Calculated properties

Within HSE06, a neutral vacancy on the iridium sublattice in cubic MgTiIrRh (space group F-43m, No. 216) (32-atom cell, from the pure elements) (remark: doubtful: it includes the strain energy of another functional's geometry) is found to have an E_form of 3.33 eV.
A neutral vacancy on the nitrogen sublattice (site 3 of 6) in trigonal YSc4InN6 (space group P3m1, No. 156) (36-atom cell, from the pure elements) was studied in PET-OMat-S (machine-learned potential), where its E_form equals 3.43 eV.
Within vdW-DF2, neutral interstitial hydrogen in orthorhombic CaPtPb2O6 (space group Cmmm, No. 65) (30-atom cell, from the pure elements) (remark: doubtful: it includes the strain energy of another functional's geometry) is found to have an E_form of 0.08 eV.
Within PBEsol, a neutral ruthenium-on-molybdenum antisite (next to 8 Mo) in tetragonal Mo8Ru (space group I4/mmm, No. 139) (27-atom cell, Ru-rich) is found to have an E_form of 0.76 eV.
A neutral Si vacancy in SnGe2SiSe8 (space group P-4) (48-atom cell, from the pure elements) was studied in r2SCAN+D3(BJ)-ATM, where its E_form equals 3.94 eV.
Within HSE06, a neutral Rb vacancy in RbNaMg2P2 (space group P4mm) (24-atom cell, from the pure elements) (remark: doubtful: it includes the strain energy of another functional's geometry) is found to have an E_form of 2.48 eV.
Within MACE-MPA-0 (machine-learned potential), a neutral Sb vacancy in Cu2MnSbS4 (space group I-42m) (32-atom cell, from the pure elements) is found to have an E_form of 0.92 eV.
Within HSE06, a neutral La-on-Pd antisite in La2PdAs2 (space group P63/mmc) (30-atom cell, from the pure elements) (remark: doubtful: it includes the strain energy of another functional's geometry) is found to have an E_form of 2.96 eV.
Within PET-OMat-S (machine-learned potential), a neutral vacancy on the germanium sublattice (site 4 of 4) in tetragonal SnGe7 (space group P-4m2, No. 115) (32-atom cell, Sn-rich) is found to have an E_form of 2.33 eV.
Within PBEsol, a neutral vacancy on the oxygen sublattice (4-fold site) in orthorhombic AcScO3 (space group Imma, No. 74) (30-atom cell, from the pure elements) is found to have an E_form of 6.47 eV.
Within r2SCAN+SOC, neutral interstitial carbon in tetragonal Zr4Ag (space group I4/mmm, No. 139) (25-atom cell, Zr-rich) is found to have an E_form of -1.65 eV.
A neutral vacancy on the indium sublattice in cubic Zr6PtIn (space group Pm-3, No. 200) (32-atom cell, from the pure elements) was studied in HSE06 (remark: doubtful: it includes the strain energy of another functional's geometry), where its E_form equals 4.00 eV.
A neutral Co vacancy (next to 4 Al, 4 Co, 3 Ni and 1 Pt) in Co6PtNi2Al3 (space group C2/m) (24-atom cell, from the pure elements) was studied in PBEsol, where its E_form equals 1.27 eV.
Neutral interstitial phosphorus in trigonal TaNbMo5P7 (space group P3m1, No. 156) (42-atom cell, from the pure elements) was studied in PET-MAD-S 1.6 (machine-learned potential), where its E_form equals 4.11 eV.
Within SCAN+rVV10, a neutral vacancy on the phosphorus sublattice (site 1 of 3) in monoclinic Ga4Al2P3Sb3 (space group Pm, No. 6) (24-atom cell, from the pure elements) (remark: doubtful: it includes the strain energy of another functional's geometry) is found to have an E_form of 3.25 eV.
Within MACE-MPA-0 (machine-learned potential), a neutral vacancy on the niobium sublattice (next to 14 Nb) in tetragonal Nb5Au2 (space group I4/mmm, No. 139) (35-atom cell, Nb-rich) is found to have an E_form of 3.62 eV.